First-principles data

An Au_Hg center in HgZn₃S₃Se in P3m1 (substituted fraction x = 1/4) was studied in LDA (remark: doubtful: the moment doesn't fit the electron count, so bands are partly filled on this k-mesh), where its net spin moment of the cell equals 0.560 μB and its largest spin moment on one atom equals 0.084 μB.
CoPtNi₂Si₄ in Pm was studied in PET-OMat-S (machine-learned potential), where its bulk modulus equals 174 GPa.
Within PBE+D3(BJ), a sheet of Bi4SeTe5 in P2/m (2 layers) is found to have a calculated band gap of 0.5 eV.
Within PET-OMat-S (machine-learned potential), a neutral Hg_Te center (site 1 of 6) in CdHgZn₄Te₆ in P3m1 (36-atom supercell, referenced to the pure elements) is found to have a defect formation energy of 2.6 eV.
Within r2SCAN+D4, a sheet of Sb2S3 in R-3m (3 layers) is found to have an ionization potential of 5.6 eV.
A sheet of PbO in Pmn21 (2 layers) was studied in HSE06@PBE, where its electron affinity equals 2.5 eV.
Within PBE0@PBE, the WZ GaAs (101̄0) surface (t_film = 17.5 Å) is found to have an ionization potential of 5.6 eV. Measurements on GaAs (phase not stated) find an ionisation energy of 5.47 eV (photothreshold).
the 2H-AlP (112̄0) surface (t_film = 15.5 Å) was studied in PBE, where its surface energy equals 0.8 J/m².
Within PBE+D3, a neutral P vacancy in Al3PAs2 in P3m1 (under +1.2% of biaxial strain in the (0001) plane ({111} on the underlying cubic axes), 24-atom cell) (remark: doubtful: the moment doesn't fit the electron count, so bands are partly filled on this k-mesh) is found to have a calculated widest gap near the Fermi level of 0.256 eV and a calculated gap between filled and empty levels of 0.000 eV.
the WC-type MoC (112̄0) surface (t_film = 10.2 Å) was studied in PET-OMat-S (machine-learned potential), where its surface energy equals 3.4 J/m².
Within PBE+D3(BJ), a two-dimensional crystal of HfVSe₄ in C2/m (layer count 2) is found to have a work function of 5.4 eV.
Within r2SCAN, the NiSi (100) surface in Pmmn (t_film = 10.4 Å) is found to have a density of states within about 0.2 eV of the Fermi level of 0.364 states/eV per atom.
MgBe₃O₄ in Cm was studied in PBE, where its mean electronic relative permittivity equals 3.094 and its long-wavelength refractive index (mean over directions) equals 1.759.
Al₂InB₃As₆ in Cm was studied in r2SCAN, where its energy of formation equals 0.0 eV per atom.
Within optB86b-vdW, the Ta₂N (110) surface in I4₁/amd (t_film = 6.2 Å) is found to have a calculated band gap of 0.0 eV. Measurements on bulk Ta2N (phase not stated) find a band gap of 0 eV (metallic, no gap).
Within MACE-MPA-0+D3(BJ) (machine-learned potential), ordered Al₁.₅In₀.₅O₃ in Pc is found to have a transverse speed of sound in a polycrystal of 4.705 km/s and an elastic Debye temperature of 743.1 K.
Ga₅AlSb₆ in C222 was studied in r2SCAN, where its volume equals 29 Å³ per atom.
CuPd3 in Pm-3m was studied in MEAM (force field), where its shear modulus (Hill average) equals 50.41 GPa, its Young's modulus (Hill average) equals 138.6 GPa, its highest zone-centre vibration of the computed cell equals 210.2 cm⁻¹, its energy of mixing from Pd and Cu in the Fm-3m structure equals -75.22 meV/atom, its Poisson's ratio (Hill average) equals 0.375 and its longitudinal speed of sound in a polycrystal equals 4.679 km/s.
A neutral V_O center (next to 3 Al) in In₂GaAlO₆ in P6̄m2 (30-atom supercell, referenced to the pure elements) was studied in MACE-MPA-0+D3(BJ) (machine-learned potential), where its defect formation energy equals 6.5 eV.
As substituting for O in Si2N2O in Cmc21 (1 in 6) was studied in LAK (remark: doubtful: it includes the strain energy of another functional's geometry), where its substitution energy equals 7.1 eV.
the cubic TiS₂ (001) surface (t_film = 9.8 Å) was studied in PBE, where its mean distance to the nearest neighbour equals 2.340 Å, its distance between the film's outermost nuclei equals 7.748 Å and its shortest distance between two atoms equals 2.290 Å.
Within PBE, a (100) film of PdNiGe2 (about 9 Å thick (on the ordered crystal's own axes), with Pt for the outermost Ni) is found to have a density of states within about 0.2 eV of the Fermi level of 0.488 states/eV per atom.
Within HSEsol, the GaAlNP (112̄0) surface in P3m1 (t_film = 3.5 Å) is found to have an ionization potential of 6.3 eV.
A sheet of 3R-MoS2 in R3m (3 layers) was studied in PBE0@PBE, where its calculated smallest direct gap equals 2.798 eV.
Within PBE+D3(BJ), the ordered In₀.₂Ga₀.₈Sb (112̄0) surface in R3m (t_film = 8.9 Å) is found to have an electron affinity of 3.8 eV.
A sheet of Sn2S3Se in Pmn21 (1 layer) was studied in revPBE+D3 (remark: doubtful), where its ionization potential equals 6.1 eV.
Within PBEsol, a neutral Hᵢ center in ordered Ta₀.₂₅Nb₀.₇₅N in P6̄m2 (24 atoms/cell) is found to have a largest shift of a host atom of 0.058 Å.
Within PBE, the Sc₂InN₃ (110) surface in I4/mmm (t_film = 6.9 Å) is found to have an electron affinity of 2.9 eV.
Within SCAN, a neutral Ti vacancy in Hf3TiN4 in I4/mmm (32-atom cell) is found to have a density of states within about 0.4 eV of the Fermi level of 0.308 states/eV per atom.
Within revTPSS, a neutral V_Ru center in TiRuO₄ in P4̄2₁m (24-atom supercell, referenced to the pure elements) (remark: doubtful: it includes the strain energy of another functional's geometry) is found to have a defect formation energy of 4.4 eV.
Within PBEsol, a neutral S vacancy (site 3 of 3) in a sheet of SnPt2S3Se3 (27-atom cell) (remark: doubtful) is found to have an ionization potential of 4.9 eV.
Within r2SCAN, Pb₃CdSSe₃ in R3m is found to have a lattice constant a of 4.246 Å and a lattice constant c of 41.58 Å.